Ru(0001) slab with H adatoms in threefold fcc sites at full monolayer coverage, C atom (in C4HF6; bonded to F and 2 C) of reacted hexafluorobutadiene (turned into C4HF6 (with H from the slab, on Ru)), 0.99 nm⁻² coverage
functional: PBEsol ΔSCF on r2SCAN+rVV10 geometries
remark: not checked against measurements; other products may be lower
core-level C 1s binding-energy shift (relative to C bonded to 2 C and F in gaseous C4F6, after adding the adsorbate-free surface's work function): -2.42 eV

a-SiO2 functionalized with OH at 4.1 groups/nm², C atom (in a molecule with no bond to the surface; bonded to 3 H and N; one of 2 alike) of intact adsorbed SiMe3(NMe2), 0.69 nm⁻² coverage
functional: PBEsol ΔSCF on r2SCAN+rVV10 geometries
remark: not checked against measurements; one small patch, and a learned potential made the glass; the surface is metastable, as it has a lower form
EB(C 1s) − EB(C 1s of C bonded to 3 H and one N in SiMe3(NMe2) gas): 0.14 eV

hydroxylated wurtzite ZnO(0001) (5.6 bridging OH/nm²), C atom (in C2H3O2; bonded to 3 H and C) of reacted acetic acid (split into C2H3O2 (on Zn) and H (on O)), 0.92 nm⁻² coverage
functional: HSE06 ΔSCF on r2SCAN+rVV10 geometries
remark: not checked against measurements; the slab has an unscreened polarization field; other products may be lower
C 1s binding energy minus that of C bonded to 3 H and C in gaseous AcOH: -2.52 eV

bare Mo(110) surface, C atom (in C4H10Al; bonded to 3 H and C; 3.9 Å above the adsorbate-free surface's top heavy atom) of reacted AlEt3 (split into C4H10Al (on Mo) and C2H5 (on Mo)), 0.89 nm⁻² coverage
functional: PBEsol ΔSCF on r2SCAN+rVV10 geometries
remark: not checked against measurements; other products may be lower
core-level C 1s binding-energy shift (relative to C bonded to 3 H and C in gaseous AlEt3, after adding the adsorbate-free surface's work function): -1.18 eV

hydroxylated monoclinic ZrO2(-111), with 4.5 bridging OH per nm², C atom (in C4H10O3P; bonded to 2 H, C and P) of reacted BuPO3H2 (split into C4H10O3P (on Zr) and H (on O)), coverage 0.75 per nm²
functional: r2SCAN ΔSCF on r2SCAN+rVV10 geometries
remark: not checked against measurements; other products may be lower
core-level C 1s binding-energy shift (relative to C bonded to 2 H, C and P in gaseous BuPO3H2): -1.01 eV
initial-state part of the C 1s shift (relative to C bonded to 2 H, C and P in gaseous BuPO3H2): 0.01 eV
final-state (screening) part of the C 1s shift (relative to C bonded to 2 H, C and P in gaseous BuPO3H2): -1.02 eV

Cl-terminated Si(100)-(2×1) (one Cl per dimer atom), C atom (bonded to 3 H and C) of intact adsorbed BuNH2, 0.85 nm⁻² coverage
functional: HSE06 ΔSCF on r2SCAN+rVV10 geometries
remark: not checked against measurements
core-level C 1s binding-energy shift (relative to C bonded to 3 H and C in gaseous BuNH2): -0.11 eV

bare α-Al2O3(0001), C atom (bonded to 3 H and Si; C-Si 1.85 Å) of intact adsorbed SiMe2(NMe2)2, coverage 0.73 per nm²
functional: HSE06 ΔSCF on r2SCAN+rVV10 geometries
remark: not checked against measurements; at best metastable, as a reacted form is lower
C 1s CLS (ref.: C bonded to 3 H and 1 Si in BDMADMS gas): 0.03 eV

bare Co(0001), C atom (in CH3In; bonded to 3 H and In) of reacted InMe3 (split into CH3In (on Co) and 2 × CH3 (on Co)), coverage 1.19 per nm²
functional: PBEsol ΔSCF on r2SCAN+rVV10 geometries
remark: not checked against measurements; other products may be lower; the hole is probably overscreened in this small cell; a charge-transfer final state, so the main line may lie higher
work-function-corrected C 1s BE shift (adsorbate-free surface Φ added) relative to C coordinated to 3 H and one In in trimethylindium (TMI) vapor: -0.35 eV

C (Fd-3m), B on C's site next to interstitial H, charge 0, atom: C with 1 H at 1.13 Å, 3 C at 1.52 to 1.53 Å and 1 B at 1.87 Å, 1.1 Å from the defect
functional: HSE06 ΔSCF on r2SCAN geometries
remark: such values missed their lab check; it made C-H's shift too negative
C 1s core-level shift relative to the perfect crystal: 0.33 eV

hydroxylated (-111) surface of monoclinic HfO2 with 2.3 terminal and 2.3 bridging OH groups per nm², C atom (in C12H30HfN3; bonded to 2 H, N, C and Hf) of the adsorbed product of the step O-H* + Hf(NEt2)4 → O-Hf(NEt2)3* + HNEt2, 0.76 nm⁻² coverage
functional: PBEsol ΔSCF on r2SCAN+rVV10 geometries
remark: not checked against measurements; the product may have lower forms
core-level C 1s binding-energy shift (relative to C bonded to 2 H, N and C in gaseous Hf(NEt2)4): 0.04 eV

bare Rh(111), C atom (in C4H4S; bonded to H and 2 C, and to Rh of the surface; one of 2 alike) of reacted thiophene (rearranged), coverage 1.01 per nm²
functional: PBEsol ΔSCF on r2SCAN+rVV10 geometries
remark: not checked against measurements; other products may be lower
core-level C 1s binding-energy shift (relative to C bonded to H and 2 C in gaseous thiophene, after adding the adsorbate-free surface's work function): -1.01 eV

Ir(111)-(2×2) with 0.25 ML of O in fcc sites, C atom (bonded to H and 2 C; one of 4 alike) of intact adsorbed benzotriazole, 0.98 nm⁻² coverage
functional: PBEsol ΔSCF on r2SCAN+rVV10 geometries
remark: not checked against measurements; a charge-transfer final state, so the main line may lie higher
core-level C 1s binding-energy shift (relative to C bonded to H and 2 C in gaseous benzotriazole, 1.38 and 1.40 Å from its heavy neighbours, after adding the adsorbate-free surface's work function): -0.47 eV

bare AlN(10-10), C atom (bonded to 3 H and C) of intact adsorbed EtOH, coverage 1.08 per nm²
functional: r2SCAN ΔSCF on r2SCAN+rVV10 geometries
remark: not checked against measurements; at best metastable, as a reacted form is lower
core-level C 1s binding-energy shift (relative to C bonded to 3 H and C in gaseous EtOH): -0.07 eV
initial-state part of the C 1s shift (relative to C bonded to 3 H and C in gaseous EtOH): 1.34 eV
final-state (screening) part of the C 1s shift (relative to C bonded to 3 H and C in gaseous EtOH): -1.41 eV

polar-face SiO2/4H-SiC interface model 4, C atom (bonded to 1 H at 1.09 Å and 3 C at 1.64 Å; 0.9 Å into the 4H-SiC from the interface at the Si face (0001) of 4H-SiC) in a stack
functional: PBEsol ΔSCF on HSE06 geometries
remark: atoms' shifts narrowly missed their lab check; one small model of the interface
C 1s chemical shift from the average binding energy in the bulk-like region of the 4H-SiC: 2.57 eV
C 1s ΔBE (initial state only, vs. 4H-SiC interior average): 2.16 eV
screening contribution to the C 1s binding energy shift relative to the average in the 4H-SiC interior: 0.41 eV

clean RuAl(110), C atom (bonded to 3 H and N; C-N 1.44 Å; one of 2 alike) of intact adsorbed Ti(NMe2)4, 1.00 nm⁻² coverage
functional: PBEsol ΔSCF on r2SCAN+rVV10 geometries
remark: not checked against measurements
ΔBE(C 1s) relative to C bound to 3 H and N in TDMAT vapor, with the surface's pre-adsorption work function φ added: -0.55 eV

pristine CoSi2(111) terminated by a complete Si–Co–Si triple layer, C atom (in C2F3O; bonded to O and C, and to Co of the surface) of reacted CF3COOH (split into OH (on Co and Si) and C2F3O (on Co and Si)), 0.91 nm⁻² coverage
functional: PBEsol ΔSCF on r2SCAN+rVV10 geometries
remark: not checked against measurements; other products may be lower
C 1s CLS (reference: C bonded to 2 O and C in CF3COOH gas, adsorbate-free surface WF added): -5.88 eV

bare non-crystalline InGaZnO4, C atom (bonded to 3 H and Si; one of 3 alike) of intact adsorbed SiHMe3, 0.86 nm⁻² coverage
functional: HSE06 ΔSCF on r2SCAN+rVV10 geometries
remark: not checked against measurements; one small patch, and a learned potential made the glass; at best metastable, as a reacted form is lower
core-level C 1s binding-energy shift (relative to C bonded to 3 H and Si in gaseous SiHMe3): 0.21 eV

clean GaN(10-10), C atom (in C5H7O2; bonded to O and 2 C; one of 2 alike) of reacted acetylacetone (enol) (split into C5H7O2 (on Ga) and H (on N)), 1.01 nm⁻² coverage
functional: PBEsol ΔSCF on r2SCAN+rVV10 geometries
remark: not checked against measurements; other products may be lower; less sure, as electrons probably drifted into a level that the hole pulls down
shift in carbon 1s binding energy from that of carbon bonded to O and 2 C in gaseous acetylacetone at heavy-atom distances of 1.31, 1.38 and 1.49 Å: -1.03 eV

4H-SiC (#186), W in an interstitial position, 4H polytype, charge +2, atom: C with 3 Si at 1.85 to 1.93 Å and 1 W at 2.09 Å, 2.1 Å from the defect
functional: PBEsol ΔSCF on r2SCAN geometries
remark: such values missed their lab check
C 1s BE shift referenced to the same crystallographic site in the pristine host: 0.98 eV
C 1s core-level shift with respect to the site-averaged pristine bulk value: 0.95 eV